Q: What does PBEsol give for tetragonal Cr2LaGe2C [P4/mmm, tetragonal] (remark: doubtful: the cells may be in different spin or electronic states, so their differences needn't come from the stated change)?
A: The ω_max(Γ) of the simulation cell is 627.1 1/cm.

Task: estimate the PBEsol result for tetragonal ordered Sn0.75Si0.25 [P-4m2, tetragonal].
Answer: ω_max(Γ) of the simulation cell 314.0 1/cm and ΔH_mix from the Fd-3m end members Si and Sn 103.0 meV atom⁻¹

Q: What does PBEsol give for monoclinic zirconia [C2/m, monoclinic]?
A: The ω_max(Γ) of the simulation cell is 804.7 1/cm.

Task: estimate the MACE-MPA-0 (machine-learned potential) result for Li2TaNbSe6 [R3].
Answer: ω_max(Γ) of the simulation cell 277.0 1/cm and mixing energy relative to LiTaSe3 and LiNbSe3 in the R3c structure -0.360 meV atom⁻¹

Task: estimate the PET-OMat-S (machine-learned potential) result for CoCu2 [P-3m1].
Answer: ω_max(Γ) of the simulation cell 267.0 1/cm

Task: estimate the PBEsol result for orthorhombic manganese sulfide [Cmc21, orthorhombic].
Answer: ω_max(Γ) of the simulation cell 337.8 1/cm and maximum site-projected spin moment 3.804 μB
As measured, MnS (α, Fm-3m) has an ordered moment of 5 μB (for Mn, 4.2 K).

Q: What does r²SCAN give for BaSr3Zn2As2Sb2 [Pm]?
A: The ω_max(Γ) of the simulation cell is 260.7 1/cm and the mixing energy relative to Ba2ZnAsSb and Sr2ZnAsSb in the P21/m structure is 6.193 meV atom⁻¹.

Q: What does r²SCAN give for cubic yttrium aluminum nitride (Y3AlN) [Pm-3m, cubic]?
A: The ω_max(Γ) of the simulation cell is 426.3 1/cm, the Poisson's ratio (Voigt–Reuss–Hill average) is 0.193, the polycrystalline P-wave velocity is 6.347 km s⁻¹, the polycrystalline shear wave velocity is 3.913 km s⁻¹ and the elastic-constant Debye temperature TD is 460.9 K.